First-principles data

[r²SCAN+rVV10] SnBr₂ (P4₂/mnm): magnetization M = 0.0 μB/atom
[r²SCAN] MgMn₅As₄ (P-4m2) (remark: the magnetic order is undecided): magnetization M = 0.0 μB/atom
[r²SCAN+rVV10] SbAsSe₃ (R3m): magnetization M = 0.0 μB/atom
[HSEsol] KAlTe2 (I-4m2): magnetization M = 0.0 μB/atom
[PBEsol] NiV2O6 (P21/c): magnetization M = 0.0 μB/atom
[r²SCAN] ScMgTl (P6₃/mmc) (remark: the magnetic order is undecided): magnetization M = 0.0 μB/atom
[r²SCAN+rVV10] LiBeN (P6₃mc): magnetization M = 0.0 μB/atom
[HSE06+D3] NbBr₅ (P-1): magnetization M = 0.0 μB/atom
[PBE] K₄O₃ (P4/mbm): magnetization M = 0.0 μB/atom
[r²SCAN] Ti₆BeGa₂ (P-62m): magnetization M = 0.0 μB/atom
[r²SCAN] GdMoC₂ (P6₃/mmc): magnetization M = 1.8 μB/atom
[r²SCAN] ThCI (C2/m): magnetization M = 0.0 μB/atom
[r²SCAN] Fe₄NiP (P-3m1): magnetization M = 1.8 μB/atom
[r²SCAN] TcO(SO4)·H2O (C2/m): magnetization M = 0.0 μB/atom
[r²SCAN] Eu₄PdPt₃ (Pm): magnetization M = 3.5 μB/atom
[r²SCAN+rVV10] CoMoBr₃Cl₂ (P-1): magnetization M = 0.0 μB/atom
[r²SCAN+U] NiMnAc₂O₆ (R-3): magnetization M = 0.5 μB/atom
[r²SCAN] Li2BeO2 (C2/c): magnetization M = 0.0 μB/atom
[r²SCAN] CaNiZn (P63/mmc): magnetization M = 0.0 μB/atom
[r²SCAN+U] Cs₃FeBr₅ (I4/mcm) (remark: the magnetic order is undecided): magnetization M = 0.4 μB/atom
[HSEsol] BaAu2SiS4 (C2221): magnetization M = 0.0 μB/atom
[PBE] Cu₃NbS₄ (P-42m): magnetization M = 0.0 μB/atom
[PBE0] SrHfO₃ (P4mm): magnetization M = 0.0 μB/atom
[r²SCAN+rVV10] RbScI3 (Pnma) (remark: the magnetic order is undecided): magnetization M = 0.2 μB/atom